Computed values

Calculations on SrMg2ReN4 in #31 with r2SCAN yield an AFM–PM transition temperature TN of 21 K, a T_ord (mean field) of 44 K, a paramagnetic Curie temperature θp of 3.6 K, a bandwidth of the spin-wave dispersion of 31 meV and a highest magnon speed of 18 km/s.
Calculations on Cs2BiTe3 in #63 with r²SCAN+rVV10 yield an occupied Te 5s band center relative to the Fermi level of -10.88 eV, a Te 5p PDOS per atom integrated over occupied states of 4.7 and an occupied Te 5p band center relative to the Fermi level of -2.32 eV.
Calculations on CsRbSiOSeS in #12 with r²SCAN+rVV10 yield a Rb NQCC (absolute value) of 13.3 MHz, a highest Rb NQR frequency of 6.67 MHz, an electric field gradient (EFG) Vzz at silicon nuclei of 3.23 ×10²¹ V/m², a silicon electric field gradient (EFG) asymmetry parameter of 0.37, an electric field gradient (EFG) Vzz at oxygen nuclei of 6.57 ×10²¹ V/m² and an oxygen electric field gradient (EFG) asymmetry parameter of 0.79.
Calculations on VMn2Fe in #216 with r2SCAN yield a bulk modulus B0 of 79 GPa.
Calculations on Ni3Cu in P63/mmc with r2SCAN yield an electric field gradient (EFG) Vzz at nickel nuclei of 0.16 ×10²¹ V/m², a nickel electric field gradient (EFG) asymmetry parameter of 0.95, a Ni NQCC (absolute value) of 0.625 MHz, a highest Ni NQR frequency of 0.356 MHz, an electric field gradient (EFG) Vzz at copper nuclei of -1.07 ×10²¹ V/m² and a copper electric field gradient (EFG) asymmetry parameter of 0.00.
With r2SCAN, we obtain for Sr4MgIn in P4/mmm a position of the reflectivity dip of 430 nm and a dip reflectivity R_dip of 38 %.
Calculations on Fe2BeP in #225 with r2SCAN yield an ε″ (interband, 0.5 eV) of 32, an ε″ (interband, 0.75 eV) of 8.7, an ε″ (interband, 1 eV) of 4.4, an ε″ (interband, 1.25 eV) of 4.0, an ε″ (interband, 1.5 eV) of 6.5 and an ε″ (interband, 2 eV) of 17.
With r2SCAN, we obtain for Co3Te2Se2 in #12 a Se 4p PDOS per atom integrated over occupied states of 4.5 and an occupied Se 4p band center relative to the Fermi level of -4.11 eV.
With r2SCAN, we obtain for Ti2Pd2Sn in #166 a Sn 5p PDOS per atom integrated over occupied states of 3.2 and an occupied Sn 5p band center relative to the Fermi level of -3.49 eV.
Calculations on Ba6Au5Bi in #71 with r2SCAN yield a mean Bader effective charge QB of Ba of 1.24 e, a mean Bader effective charge QB of Au of -1.21 e and a mean Bader effective charge QB of Bi of -1.44 e.
With r2SCAN, we obtain for PdTi6N4 in #63 a DOS(EF) of 0.44 per eV per atom.
Calculations on CrB-type CaSi in Cmcm with r2SCAN yield an electric field gradient (EFG) Vzz at calcium nuclei of -0.81 ×10²¹ V/m², a calcium electric field gradient (EFG) asymmetry parameter of 0.21, a Ca NQCC (absolute value) of 0.803 MHz, a highest Ca NQR frequency of 0.171 MHz, an electric field gradient (EFG) Vzz at silicon nuclei of -3.05 ×10²¹ V/m² and a silicon electric field gradient (EFG) asymmetry parameter of 0.93.